zinc hafnium nitride ZnHfN2 (P3m1), (11-20) surface, 9.7 Å slab | GGA-PBEsol | valence band maximum below the vacuum level: 4.46 eV
Mg4As3 (I-43d) | r²SCAN+rVV10 | average DOS within approximately ±0.4 eV of the Fermi level: 0.487 states/eV per atom
strontium platinum gallium germanide Sr3PtGa3Ge2 (P-62m), (10-10) surface, 12.4 Å slab | GGA-PBEsol | surface energy σ: 0.83 J/m2
Ta3NbO10 (Cm) | GW (G0W0 from r²SCAN) | computed largest gap near EF: 3.194 eV | computed E_gap (HOMO-LUMO): 3.194 eV